Computed values

At the HSE06 hybrid DFT level, WTi₂Hf₃ (Cmmm, #65) (remark: doubtful: the cell and its end members may not have kept one structure) shows an energy of mixing from Ti5W and Hf5W in the Cmmm structure of 63.72 meV/atom.

According to DFT (PBEsol), a neutral H interstitial in U2SbN2 (I4/mmm) (25-atom cell) has a density of states within about 0.4 eV of the Fermi level of 1.528 states/eV per atom, a spin polarisation near the Fermi level of 80.48 %, a net spin moment of the cell of 13.98 μB and a largest spin moment on one atom of 1.157 μB.

According to HSE06 hybrid DFT, the (001) surface plane of Li₂O (lithia) (P4₂/mnm, #136) (9.2 Å film) has a calculated smallest direct gap of 4.440 eV.

According to SevenNet-l3i5 (machine-learned potential), Pb substituting for Sn in Pd9Sn2Bi (P4/mmm) (1 in 4) has a substitution energy of 0.9 eV.

At the HSE06+D3 level, Bi₃SbSe₈ (P1, #1) shows a calculated band gap of 1.2 eV.

According to r2SCAN meta-GGA, the InPt₂Sr₂(100) surface (C2/c, #15) (9.9 Å film) has a density of states within about 0.2 eV of the Fermi level of 0.490 states/eV per atom.

According to r2SCAN meta-GGA, the (010) surface of Rh2B (Pnma) (3.8 Å film) has a mean distance to the nearest neighbour of 2.041 Å, a distance between the film's outermost nuclei of 1.965 Å and a shortest distance between two atoms of 2.041 Å.

According to HSE06 hybrid DFT, the (101) surface of BaMg2Bi2 (I4/mmm) (13.2 Å film) has a mean distance to the nearest neighbour of 3.049 Å, a distance between the film's outermost nuclei of 12.27 Å and a shortest distance between two atoms of 2.822 Å.